Calculated properties

r2SCAN+rVV10 run on SiO2(101) (α-cristobalite, single SiOH: 4.9 nm⁻²), C atom (in C5H13OSi; bonded to 3 H and Si; one of 2 alike) of the adsorbed product of the step O-SiMe2(NMe2)* + iPrOH → O-SiMe2(OiPr)* + HNMe2 (earlier: SiMe2(NMe2)2 binds at O-H and loses NMe2 as HNMe2), θ = 0.61 nm⁻² (remark: the product may have lower forms) finished: bond length d(C-H) = 1.09 angstrom, bond length d(C-Si) = 1.85 angstrom, height z (z = 0 at the top heavy atom of the adsorbate-free surface) = 2.4 angstrom